First-principles data

DFT-PBE run on YAlF6 [Fm-3m], no spin finished: rigidity modulus = 41 GPa, Young's modulus (Y) = 108 GPa
DFT (r2SCAN) run on Mn3As2 [No. 115] finished: mass density = 5.97 g cm⁻³, energy relative to the most stable decomposition products = -43 meV per atom, E_coh = 3.52 eV per atom, electronic DOS g(EF) = 0.17 per eV per atom
hybrid DFT (HSE06) run on Ba3CaAu2Bi2 [No. 132] finished: theoretical bandgap = 0.74 eV
DFT (r2SCAN) run on Li3DyS3 [No. 162] (remark: 4f levels left out) finished: theoretical bandgap = 3.22 eV